Compound; Space group; Method; Result
orthorhombic Ge1 O8 Si2 Sn1; #71; PBE; "a-axis lattice constant 5.784 Å; lattice constant b 6.208 Å; lattice parameter c 6.380 Å; calculated density 5.444 g cm⁻³; average nearest-neighbour interatomic distance 1.840 Å"
rhombohedral Ag1 Cl3 Li1; #161; PET-MAD-S 1.6 (machine-learned potential); volume per atom 21.2 Å³/atom